Computed values

## surface reaction CH$_3$CH* + O* ⟶ CH$_3$C* + OH* on the Mo(321) slab
rev-vdW-DF2 results
remark: not checked against measurements
ΔE$_r$ (each adsorbed species calculated separately): -0.01 eV